Compound	Symmetry	Theory	Result
LiAlSiS4	I-4	GGA-PBEsol	largest longitudinal piezoelectric stress coefficient e 0.15 C/m²; largest longitudinal piezoelectric strain coefficient d 4.7 pC/N; largest longitudinal piezoelectric voltage coefficient g 72.5 mV m/N; largest piezoelectric shear coefficient of any cut 11.1 pC/N; hydrostatic piezoelectric coefficient 0.0 pC/N; largest coupling k² of a plate's longitudinal thickness vibration 0.5 %
potassium tetrafluoroindate	Cmc21	r²SCAN	largest longitudinal piezoelectric stress coefficient e 0.57 C/m²